Computed values

[vdW-DF2] Ba2GaBiO6 (Fm-3m): formation energy = -2.19 eV atom⁻¹
[vdW-DF-C09] CdSnAsSb (No. 24) (remark: doubtful: it includes the strain energy of another functional's geometry): formation energy = 0.03 eV atom⁻¹
[r²SCAN] Al₄TiGeO₁₀ (No. 38): formation energy = -3.00 eV atom⁻¹
[HSE06] Ca₂Pd₂In (No. 71) (remark: doubtful: it includes the strain energy of another functional's geometry): formation energy = -0.81 eV atom⁻¹
[optB88-vdW] CdBiP (No. 5) (remark: doubtful: it includes the strain energy of another functional's geometry): formation energy = 0.06 eV atom⁻¹
[r2SCAN+SOC] BaMgZrSe4 (P4/nbm) (remark: doubtful: it includes the strain energy of another functional's geometry): formation energy = -1.70 eV atom⁻¹
[HSE06] WAl (No. 227) (remark: doubtful: it includes the strain energy of another functional's geometry): formation energy = -0.04 eV atom⁻¹
[LDA] RbAuSeS₂ (No. 15): formation energy = -0.51 eV atom⁻¹
[PBEsol] YNi₂GeP (No. 107): formation energy = -0.96 eV atom⁻¹
[BLYP] HfZr2Pd (P4/mmm): formation energy = -0.38 eV atom⁻¹
[HSE06] Sr3Al2S6 (I4/mmm) (remark: doubtful: it includes the strain energy of another functional's geometry): formation energy = -1.73 eV atom⁻¹
[HSE06] VMo₂ (No. 12): formation energy = -0.14 eV atom⁻¹